Calculated properties

When a pair made of Mn at the Ga position and a N monovacancy in α-GaN (charge 0, spin 5/2, about Cs symmetry, nucleus: Ga with 4 N at 1.91 to 1.96 Å, 3.19 Å from the atom with the most spin, mean of 2 alike) is calculated with r2SCAN on HSE06 geometries, the ⁶⁹Ga nuclear quadrupole coupling eQV_zz/h is -8.97 MHz and the Voronoi spin population of the atom is 0.011 electrons. When Li on Ga's site next to Zn on Ga's site in β-Ga2O3 (C2/m) (charge 0, spin 1/2, on the Ga site with 4 O at a mean 1.84 Å and the Ga site with 4 O at a mean 1.84 Å, about C1 symmetry, nucleus: Ga with 4 O at 1.82 to 1.87 Å, 1.87 Å from the atom with the most spin) is calculated with r2SCAN on HSE06 geometries, the ⁶⁹Ga nuclear quadrupole coupling eQV_zz/h is -16.8 MHz and the Voronoi spin population of the atom is -0.005 electrons.